Computed values

Q: What does OFR2 give for a Hf-on-La substitution in trigonal La₂Zn₃Al₆ (No. 157) (sublattice concentration 1/6)?
A: The density of states N(E) averaged over approximately EF ± 0.4 eV is 0.269 states/eV per atom.

Q: What does r2SCAN give for a neutral Ta vacancy (site 2 of 5) in Ta14WMo (P4/mmm) (32-atom cell)?
A: The average nearest-neighbor outward relaxation at the defect site is -0.130 angstrom and the maximum host-atom displacement is 0.132 angstrom.